First-principles data

Q: What does optPBE-vdW give for FeCo2Sn (P4/mmm) (under biaxial strain of +0.8% in the (001) plane)?
A: The density of states within about 0.2 eV of the Fermi energy is 0.733 states/eV per atom, the average electron speed at the Fermi level is 2.793 10⁵ m/s, the spin polarization near the Fermi level is -43.73 %, the maximum atom-resolved spin moment is 2.856 Bohr magnetons, the E_strain is 0.514 meV/atom and the avg. in-plane stress (+ = tension) is 1.053 GPa.

Task: estimate the PET-OMat-S (machine-learned potential) result for Nb5W2 (I4/mmm).
Answer: compression modulus 200 GPa

Q: What does optB88-vdW give for Ta2MoO8 (Cmm2) (pressure: 5 GPa)?
A: The directionally averaged hole effective mass (harmonic mean) is 2.249 m_0.

Q: What does LDA give for C26H16S2 (P2_1/c) (remark: doubtful: it includes the strain energy of another functional's geometry)?
A: The E_f is 0.02 eV atom⁻¹.

Q: What does GGA-PBEsol give for BaSrZn2Cl8 (I-4)?
A: The E_onset (α = 10 μm⁻¹) is 5.040 eV, the reflectance R at λ = 589 nm is 10.10 %, the real part of the complex refractive index at 589 nm is 1.932, the optical constant k at λ = 589 nm is 0.000, the real part of the complex refractive index at 193 nm is 2.377 and the optical constant k at λ = 193 nm is 0.426.

Q: What does vdW-DF2 give for Ba2Al2O5 (P4/mmm) (pressure: 10 GPa)?
A: The computed lowest direct band-gap energy E_dir is 1.392 eV.

Q: What does HISS+SOC give for In4SiS3 (P2/c) (remark: doubtful: it includes the strain energy of another functional's geometry)?
A: The energy relative to the I4/mmm ordering is 1.970 meV/atom.

Q: What does HISS give for Ta6W5Nb (Immm) (under biaxial strain of -1.5% in the (001) plane)?
A: The density of states within about 0.4 eV of the Fermi energy is 0.702 states/eV per atom and the avg. in-plane stress (+ = tension) is -4.786 GPa.